DFT results

Compound	Symmetry	Case	Method	Remark	Result
Pbcn-phase HfO2 with Zr substituting 75% of the cations	-	0 GPa, Zr24Hf8O64 quasirandom supercell, single configuration	r2SCAN+rVV10	-	shortest edge of the pseudocubic cell 4.980 Å; middle edge of the pseudocubic cell 5.202 Å; longest edge of the pseudocubic cell 5.675 Å
isolated system of one neutral lithium atom and one neutral hafnium atom	-	b = 0 trajectory on the lowest electronic state found, as a function of relative translational energy	scalar-relativistic PBE0	not checked against measurements	distance of closest approach (at 300 eV) 0.529 Å; distance of closest approach (at 1000 eV) 0.3453 Å; distance of closest approach (at 3000 eV) 0.2175 Å
the reaction CCCC* → 2 C2* on Si-terminated NiSi2(111)	-	-	harmonic transition-state theory on optB88-vdW//rev-vdW-DF2	the same calculation in rev-vdW-DF2 missed its lab check on barriers; the surface itself rearranges	log10 of the forward rate constant in s⁻¹ (200 °C) 6.0; log10 of the forward rate constant in s⁻¹ (300 °C) 7.3; log10 of the forward rate constant in s⁻¹ (400 °C) 8.2; log10 of the backward rate constant in s⁻¹ (300 °C, per site at unit coverages) 8.6
(101)-oriented α-cristobalite SiO2 with a single-silanol surface concentration of 4.9 × 10¹⁴ cm⁻²	-	C atom (in C13H17Hf; bonded to H, 2 C and Hf; one of 8 alike) of the adsorbed product of the step O-H* + Hf(MeCp)2Me(OMe) → O-Hf(MeCp)2Me* + MeOH, adsorbed at an areal density of 0.61/nm²	HSE06 ΔSCF on r2SCAN+rVV10 geometries	its lab check passed, but had no case like this; the product may have lower forms	core-level C 1s binding energy (from the vacuum level of the adsorbate-free surface, calibrated to one measured line) 290.10 eV
Zn and Hf co-doped wurtzite AlN (4.17% and 4.17% of cation sites, respectively)	-	σ = 0, Al44Zn2Hf2N48 SQS (one configuration), homogeneous P reversal, wurtzite → h-BN-like → inverted wurtzite	LDA	not checked against measurements	switching barrier 175.2 meV per formula unit; energy of the reversed state relative to the start, with the dopants left in place 2.9 meV per formula unit; spontaneous polarization (half the charge switched along c) 132.6 μC/cm²
bare (0001)-oriented cobalt surface	-	surface Co atom (bonded to H and 9 Co, and to Si of the adsorbate; 0.1 Å above the adsorbate-free surface's top heavy atom; one of 2 alike) beside reacted SiH2Cl2 (split into Cl2Si (on Co) and 2 × H (on Co)), adsorbed at an areal density of 1.19/nm²	r2SCAN ΔSCF on r2SCAN+rVV10 geometries	its lab check passed, but had no case like this; its calibration, in a metal, may not carry over; other products may be lower; about the mean of a spin-split line	core-level Co 2p3/2 binding energy (from the Fermi level, calibrated to one measured line) 778.47 eV
polar orthorhombic (Pca21) ZrO2 with Ca on 3.12% of the cation sites and compensating vacancies on 1.56% of the O sites	-	0 GPa, Zr31CaO63 quasirandom supercell, single configuration	HSE06	-	mean static permittivity (at fixed strain) 24.9; static permittivity along the long axis a (at fixed strain) 21.0; static permittivity along b (at fixed strain) 26.1; static permittivity along the polar axis c (at fixed strain) 27.4
adsorbate-free Si0.75Ge0.25(001)-(2×1) with its in-plane lattice constrained to that of Si (−1.0%)	-	reaction PH3(g) → PH2* + H* (dissociative adsorption) at the two atoms of one dimer (bare Ge and bare Ge), in-plane supercell area 2.36 nm²	HSE06-D3(BJ)//r2SCAN+rVV10	not checked against measurements; one random arrangement of the alloy	reaction energy (from the separated reactants to the product) -1.67 eV
nitrogen substituting for oxygen in amorphous indium gallium zinc oxide (In:Ga:Zn = 1:1:2)	-	mean over 3 sites with 1 In + 1 Ga + 2 Zn around the defect's anion, Fermi level at the conduction band minimum, against ½N2 and ½O2	HSE06	a learned potential made the glass; not checked against measurements, and a related check on crystals missed	formation energy (charge -1) 3.46 eV
gaseous ZrCl	-	name: zirconium monochloride	PBE0-D3(BJ)//ωB97X-D3(BJ)	a ground state's spin is unsure	vertical ionization energy 6.76 eV
Cu (111), bare	-	full inhibitor layer of pyrrole (bound by pyrrole → C4H4N* + ½ H2), 1.48 nm² supercell, coverage of 4.0 molecules/nm²	r2SCAN+rVV10	the full layer is unfavourable at 200 °C and 100 Pa	diameter of the widest opening once the most weakly held molecule is removed 2.8 Å; fraction of the surface covered by the molecules' van der Waals spheres 0.91; diameter of the widest opening 2.5 Å; mean height of the molecules' top atoms above the surface 3.9 Å
monoclinic hafnium dioxide	#14	vacancy–vacancy complex (V_O–V_O), charge -1, spin 1/2, on the O site with 4 Hf at a mean 2.20 Å and the O site with 4 Hf at a mean 2.20 Å, about Ci symmetry, nucleus: O with 3 Hf at 2.05 to 2.10 Å, 2.05 Å from the atom with the most spin, mean of 2 alike	r2SCAN on HSE06 geometries	-	quadrupole coupling eQVzz/h of ¹⁷O -0.71 MHz; net spin on the atom (in its Voronoi cell) 0.017 electrons
the gas-phase dissociative electron attachment e⁻ + ReOF4 → ReOF3 + F⁻	-	-	PBE0-D3(BJ)//ωB97X-D3(BJ)	not checked against measurements	thermochemical threshold energy at 0 K 1.42 eV
m-phase ZrO2 (P21/c) containing indium at 3.12% and niobium at 3.12% of all cations	-	0 GPa, Zr30InNbO64 quasirandom supercell, single configuration	r2SCAN+rVV10	-	mean static permittivity (at fixed strain) 20.2; lowest principal static permittivity (at fixed strain) 16.3; middle principal static permittivity (at fixed strain) 21.2; highest principal static permittivity (at fixed strain) 22.9
titanium disilicide	#70	diffusion of interstitial He, with a the shortest axis and c the longest, in the fastest direction, along [001], under 1 bar of He, as if the solution stayed dilute and no compound formed	r2SCAN+rVV10 + harmonic transition-state theory on rescaled r2SCAN geometries and vibrations	not checked against measurements	log10 of the permeability in atoms/(m s) (100 °C) -41.2; log10 of the permeability in atoms/(m s) (400 °C) -15.5; log10 of the permeability in atoms/(m s) (800 °C) -3.5
gas-phase dissociation O3⁺ (much stretched) → O2 + O⁺	-	parent molecule: ozone	ωB97M-V//ωB97X-D3(BJ)	not checked against measurements; the double hybrid and the other functionals disagree; spin-contaminated; DFT may falsely share the charge between the ion's pieces	dissociation energy at 0 K 2.28 eV